{"compound": "Nb₂CN", "space_group": "Pmm2, no. 25", "system": "(100)-plane biaxial strain: +2%, cell clamped out of plane", "method": "DFT-PBE", "density of states within about 0.2 eV of the Fermi energy [states/eV per atom]": 0.590, "mean magnitude of the group velocity on the Fermi surface [10⁵ m/s]": 3.437, "strain energy per atom [meV per atom]": 18.75, "average in-plane stress (tensile positive) [GPa]": 12.70}
{"compound": "CuPt-ordered InGaP2", "space_group": "R3m", "system": "-2.4% biaxial strain in the (10-10) plane", "method": "GFN1-xTB (tight binding)", "strain energy per atom [meV per atom]": 11.61, "average in-plane stress (tensile positive) [GPa]": -3.276}